{"formula": "wurtzite GaN", "sg": "P63mc", "case": "vacancy of Ga next to interstitial F, charge -2, atom: N with 3 Ga at 1.84 Å, 2.6 Å from the defect", "xc": "r²SCAN ΔSCF", "remark": "such values missed their lab check", "N 1s XPS chemical shift relative to the defect-free host [eV]": -2.28, "initial-state N 1s binding-energy shift with respect to the pristine crystal [eV]": -2.34, "final-state relaxation contribution to the N 1s BE shift from the perfect-lattice value [eV]": 0.06}